Simulation summary

## Co at the Σ5 (210)[001] symmetric tilt grain boundary in fcc Rh, substituting on the most open Rh site, one solute atom per 0.81 nm²
DFT (r2SCAN) results
remark: this method missed its lab check
energy of the segregated solute minus that of the solute on a substitutional site in bulk Rh: 0.18 eV

## HfZrO4 (Pc), Mg on Hf's site next to interstitial H, polar orthorhombic phase, Hf and Zr in alternate (001) planes, charge -1, atom: O with 1 H at 0.97 Å, 1 Mg at 2.13 Å, 1 Hf at 2.24 Å and 1 Zr at 2.31 Å, 1.0 Å from the defect
HSE06 ΔSCF on r2SCAN geometries results
remark: such values missed their lab check
oxygen 1s core-electron binding energy minus its value at the same site in the defect-free lattice: 1.72 eV
ΔEB(O 1s) relative to the perfect-crystal O site average: 1.48 eV

## polar orthorhombic ZrO₂ with Te substituting for 3.12% of the cations, stress-free, one quasi-random Zr31TeO64 cell
hybrid DFT (HSE06) results
mean static dielectric constant at fixed strain: 25.2
εa at fixed strain (static, long axis): 22.1
εb at fixed strain (static): 27.3
ε33^S (static, polar axis c): 26.3

## amorphous SiO₂ surface with a coverage of 4.1 OH/nm², etch step (*O)3Si(OH) + H2O(g) → (*O)2Si(OH)2 + *OH (H2O breaking the Si-O back bond, with a neighbouring group of the surface as the proton's relay), at the Si that starts bonded to O at 1.59, O at 1.62, O at 1.64 and O at 1.65 Å, whose 1.65 Å bond breaks, 1.45 nm² cell
rev-vdW-DF2//r2SCAN+rVV10 results
remark: not checked against measurements; one patch of a glass that a learned potential made; one site of one small amorphous model; the surface is metastable, as it has a lower form
adsorption energy E_ads before reaction (negative = exothermic): -0.66 eV
reaction energy from separated reactants to product: -0.75 eV
reaction energy from separated reactants to product at the most favorable site found: -1.23 eV

## amorphous In-Ga-O with In:Ga = 3:1, In atom (neighbours O at 2.06, 2.13, 2.16, 2.20, 2.30 and 2.32 Å; nearest metal Ga at 3.04 Å; 4.37 Å from the defect) at an O vacancy (charge +1; the missing O was bonded to 1 In and 2 Ga; nearest metals Ga at 1.7 Å, In at 2.1 Å, Ga at 2.4 Å, Ga at 2.7 Å and Ga at 3.5 Å)
DFT (r2SCAN) results
remark: not checked against measurements; a learned potential made the glass; this method's Ga and In couplings were 30 to 70% too small in two measured radicals; the isotropic part lacks core polarization; this form is never the stable one in HSE06
¹¹⁵In isotropic hyperfine coupling constant: 82.5 MHz
A_min(¹¹⁵In) (hyperfine principal value of smallest magnitude): 81.6 MHz
¹¹⁵In hyperfine coupling tensor principal component (intermediate in magnitude): 82.1 MHz
largest-magnitude eigenvalue of the In-115 hyperfine matrix: 83.7 MHz

## K adatom on suspended graphene with a 5-7 tilt grain boundary (misorientation angle 21.8°), where it lands
r2SCAN+rVV10 results
remark: this method missed its lab check
distance of the atom from the monolayer mid-plane: 2.48 angstrom

## a-InGaZnO₄ at a low density of 5.24 g/cm³, O atom (bonded to 2 In and 1 Ga; 3.17 Å from the defect) at an O vacancy holding one H (charge -1; as H on metal; the missing O was bonded to 1 In, 1 Ga and 1 Zn; nearest metals Zn at 1.6 Å, Ga at 2.1 Å, In at 2.7 Å, In at 3.6 Å and In at 3.7 Å)
DFT (r2SCAN) results
remark: such values missed their lab check; a learned potential made the glass; metals trap two of the electrons, and in HSE06 such forms are almost never as stable as charge +1; includes a lasting rearrangement of the glass
¹⁷O QCC (C_Q): 4.72 MHz
electric field gradient asymmetry parameter: 0.81

## Cr-substituted polar orthorhombic ZrO₂ with Cr on 18.8% of cation sites and 4.69% of the O sites vacant to compensate it, stress-free, one quasi-random Zr26Cr6O61 cell
r2SCAN+rVV10 results
remark: not checked against measurements; the polar phase is strongly distorted
calculated band gap Eg (counting any defect levels): 2.01 eV

## an isolated pair of neutral Kr and Mo atoms, lowest electronic state found, spin-unrestricted
scalar-relativistic ωB97M-V results
remark: unlike r2SCAN's
net number of unpaired spins at a separation of 1.3 Å: 0.00
net number of unpaired spins at a separation of 2.2 Å: 4

## the gas-phase dissociative ionization e⁻ + AlH(NH3) → AlH + NH3⁺ + 2 e⁻
B2GP-PLYP-D3(BJ)//ωB97X-D3(BJ) results
remark: not checked against measurements
0 K thermochemical threshold energy: 10.55 eV

## dissociative electron ionisation of an isolated CoOF₂ molecule into CoOF⁺, atomic fluorine and 2 outgoing electrons
ωB97M-V//ωB97X-D3(BJ) results
remark: not checked against measurements; unsure, as CCSD(T) disagrees; a ground state's spin is unsure; spin-contaminated
0 K thermochemical threshold energy: 13.96 eV

## N impurity at the bcc Mo Σ5 (210)[001] symmetric tilt GB, 1.13 solute atoms per nm²
DFT (PBEsol) results
remark: the same calculation in r2SCAN missed its lab check
strongest-binding-site segregation energy, relative to the most stable site in bulk Mo (negative if bound): -2.21 eV

## amorphous In-Ga-Zn-O (In:Ga:Zn = 1:1:2), O atom (of a hydroxyl; neighbours Zn at 1.98 Å (which has 4 O), In at 2.19 Å (5 O), In at 2.53 Å (6 O); H at 0.970 Å; 0.97 Å from the defect) at interstitial H (charge +1; as a hydroxyl; nearest metals Zn at 2.3 Å, In at 2.6 Å, In at 2.8 Å, Ga at 2.8 Å and Zn at 3.3 Å)
DFT (r2SCAN) results
remark: such values missed their lab check; a learned potential made the glass
¹⁷O QCC (C_Q): -6.31 MHz
electric field gradient asymmetry parameter: 0.31

## isolated neutral Ti–Hg atom pair, lowest electronic state found, classical scattering by the repulsive part of the potential, Hg striking Ti at rest, by laboratory energy
scalar-relativistic r2SCAN results
remark: not checked against measurements
nuclear contribution to the stopping cross section at 519 eV: 744 eV Å²
nuclear contribution to the stopping cross section at 1557 eV: 1390 eV Å²
nuclear contribution to the stopping cross section at 5191 eV: 2570 eV Å²
nuclear contribution to the stopping cross section at 15572 eV: 4130 eV Å²

## amorphous Si3N4 with 4.3 NH2 and 4.3 NH per nm², carrying the product of N-H* + Ru(EtCp)2 → N-Ru(EtCp)* + EtCpH, reaction Ru(EtCp)* + H2 → RuH(EtCp)* + H* (with that H on an atom that held the fragment), 1.16 nm² cell
HSE06-D3(BJ)//r2SCAN+rVV10 results
remark: not checked against measurements; its edge-sharing tetrahedra may be unusually reactive; one patch of a glass that a learned potential made; the precursor's own reaction is doubtful; the reference surface relaxed to a lower form; the slab has a lower form
apparent activation energy relative to the separated reactants: 0.21 eV
reaction energy before product desorption, relative to the separated reactants: -0.57 eV

## Cu₂O(100) with 5.6 bridging OH/nm² (model of native copper oxide), reaction SiMe2(NMe2)2 → SiMe2(NMe2)* + NMe2* (with further changes of bonds; SiMe2(NMe2)2 = bis(dimethylamino)dimethylsilane), 1.43 nm² cell, gas at 10 Pa
transition-state theory on r2SCAN+rVV10 results
remark: this method missed its lab check on sticking probabilities; other bonds change too; the saddle covers only part of the step; with estimated vibrations
log10(net TOF / s⁻¹) at 150 °C, without competing reactions: -9.2
log10(net TOF / s⁻¹) at 250 °C, without competing reactions: -8.0
log10(net TOF / s⁻¹) at 350 °C, without competing reactions: -7.2
log10(net TOF / s⁻¹) at 450 °C, without competing reactions: -6.6

## Al(CH₃)₃Br* + TiBr₃* → Al(CH₃)₂Br* + Ti(CH₃)Br₃* step on the (110) surface of Al₃Ti with Al termination
RPBE//rev-vdW-DF2 results
remark: the program warned about an electronic state; close to its periodic image, so may depend on the cell's size; the saddle is only one stage's, and another may be higher; DFT didn't follow the whole path
ETS − EIS, with the reactants adsorbed separately as the initial state: 0.43 eV

## (001) face of silicon (2×1 structure, rest of the surface covered with H), band of the rock of SiH3 bonded to Ge (2 modes per cell) at the reacting site after the step SiH3CH3(g) → SiH3* + CH3* (at neighbouring atoms of two dimers in one row (bare Ge and bare Ge)), 2.4 nm² cell
DFT (PBEsol) results
remark: not checked against measurements; the product may have lower forms
out-of-plane IR intensity per cell: 0.6 km/mol

## amorphous In-Ga-Zn-O (In:Ga:Zn = 3:1:1), O atom (bonded to 3 In; 3.95 Å from the defect) at an O vacancy (charge 0; the missing O was bonded to 2 In and 1 Ga; nearest metals Ga at 1.6 Å, In at 1.9 Å, In at 2.6 Å, In at 3.5 Å and In at 3.7 Å)
LAK on r2SCAN geometries results
remark: such values missed their lab check; a learned potential made the glass; it may ionize in a larger cell
¹⁷O QCC (C_Q): -2.93 MHz

## amorphous In-Ga-Zn-O (In:Ga:Zn = 4:2:3), O atom (bonded to 2 Ga and 1 Zn; 2.92 Å from the defect) at an O vacancy (charge 0; the missing O was bonded to 2 In and 1 Ga; nearest metals Ga at 1.6 Å, In at 1.8 Å, In at 1.9 Å, In at 3.1 Å and Ga at 3.3 Å)
LAK on r2SCAN geometries results
remark: such values missed their lab check; a learned potential made the glass
¹⁷O QCC (C_Q): 4.29 MHz

## isolated neutral Cl–Ir atom pair, lowest electronic state found, relative to the separate atoms
scalar-relativistic Hartree-Fock results
remark: not checked against measurements
E_int at R = 0.3 Å: 7621.8 eV
E_int at R = 0.35 Å: 5109.7 eV
E_int at R = 0.4 Å: 3536.9 eV
E_int at R = 0.45 Å: 2494.6 eV
E_int at R = 0.5 Å: 1797.0 eV
E_int at R = 0.6 Å: 996.9 eV

## a 6-atom Rh cluster on monolayer MoSe2, lowest form found, unreacted with the surface
rev-vdW-DF2 results
remark: the same calculation in r2SCAN+rVV10 missed its lab check; rests on an intact structure that is metastable against reacting with the surface
energy cost of dividing into two surface-bound clusters with 4 and 2 atoms: 2.60 eV
energy cost of dividing into two surface-bound clusters with 3 and 3 atoms: 3.36 eV

## CuAl2 (I4/mcm), free-standing 0.57 nm thick (110) film, 5 atomic layers, both faces Al-terminated and cut 1.35 Å above the next Al layer, with 4.9 O atoms/nm² adsorbed in an ordered layer on the top face, 300 K, current along [001]
PBEsol on rescaled r2SCAN geometries results
remark: not checked against measurements
ballistic electrical conductance per unit width with a rigid -0.2 eV shift of the Fermi level: 2.31 G₀/nm
ballistic electrical conductance per unit width with a rigid -0.1 eV shift of the Fermi level: 2.59 G₀/nm
ballistic electrical conductance per unit width with a rigid +0.1 eV shift of the Fermi level: 3.99 G₀/nm
ballistic electrical conductance per unit width with a rigid +0.2 eV shift of the Fermi level: 4.68 G₀/nm

## amorphous Ga-Zn-O with Ga:Zn = 1:5, Zn atom (bonded to 4 O; 2.60 Å from the defect) at interstitial H (charge +1; as a hydroxyl; nearest metals Zn at 2.6 Å, Zn at 2.7 Å, Zn at 2.8 Å, Zn at 3.0 Å and Zn at 3.0 Å)
LAK on r2SCAN geometries results
remark: such values missed their lab check; a learned potential made the glass; includes a lasting rearrangement of the glass
C_Q (e²qQ/h) of ⁶⁷Zn: -22.8 MHz

## tetragonal Ni₂SnZr₂ (P4/mbm, #127)
r2SCAN + spin-orbit coupling results
remark: not checked against measurements; the lattice has imaginary phonons at 295 K in one or more functionals
total Fermi surface area, summed over both spins: 18.3 Å⁻²
mean Fermi velocity vF: 4.59 ×10⁵ m/s
Fermi-level DOS per atom: 0.453 states/(eV atom)

## free-standing (001)-oriented anatase TiO₂ film (I41/amd, 6 cation layers thick), 2×2 cell, with 3 × (O replaced by NH) on each face per 57 Å² cell
one-shot HSE06 on r2SCAN+rVV10 orbitals and geometries results
remark: not checked against measurements; sensitive to the arrangement of H; the k-mesh can miss a band edge
ionization energy averaged over both surfaces: 6.01 eV

## gaseous BH(AsH3), name: (arsine)hydridoboron
binary-encounter-Bethe (BEB) theory on Hartree-Fock orbitals with an ωB97M-V threshold results
remark: not checked against measurements; a ground state's spin is unsure; a species has a lower, rearranged form
peak value of the total electron ionisation cross-section Q_ion: 7.99 Å²
E(σ_max) for electron-impact ionization: 58 eV

## pristine tungsten (110) substrate, C atom (bonded to 2 H and 2 C; one of 2 alike) of intact adsorbed 3-hexyne, coverage 0.88 per nm²
r2SCAN ΔSCF on r2SCAN+rVV10 geometries results
remark: not checked against measurements
core-level C 1s binding-energy shift (relative to C bonded to 2 H and 2 C in gaseous hexyne, after adding the adsorbate-free surface's work function): -1.50 eV
initial-state part of the C 1s shift (relative to C bonded to 2 H and 2 C in gaseous hexyne, after adding the adsorbate-free surface's work function): 1.26 eV
final-state (screening) part of the C 1s shift (relative to C bonded to 2 H and 2 C in gaseous hexyne, after adding the adsorbate-free surface's work function): -2.76 eV

## gas-phase reaction GaCl2(OMe) → GaHCl2 + HCHO
CCSD(T)//PBE0-D3(BJ) results
remark: not checked against measurements
enthalpy of reaction at 298 K: 127.0 kJ mol⁻¹

## the reaction IrO(cod)* → Ir(cod)* + O* on Ir(111), cod: 1,5-cyclooctadiene
RPBE//rev-vdW-DF2 results
transition-state energy relative to the adsorbed reactant: 0.03 eV

## gas-phase dissociative ionization e⁻ + ZrCl2(NEtMe) → ZrCl2 + NEtMe⁺ (rearranged) + 2 e⁻
PBE0-D3(BJ)//ωB97X-D3(BJ) results
remark: not checked against measurements
0 K thermochemical threshold energy: 9.28 eV

## hydroxylated m-HfO₂(-111) with terminal and bridging OH coverages of 2.3 and 2.3 nm⁻², surface Hf atom (bonded to 6 O, and to O of the adsorbate; 1.6 Å below the adsorbate-free surface's top heavy atom) beside the adsorbed product of the step Ru(chd)(CO)3 → Ru(chd)(CO)2* + CO (chd = 1,3-cyclohexadiene), coverage 0.76 per nm²
r2SCAN+rVV10 results
remark: the product may have lower forms
distance from Hf to its nearest bonded O neighbour: 2.04 angstrom
longest Hf-O bond distance: 2.23 angstrom
Hf–O(ads) bond length: 2.41 angstrom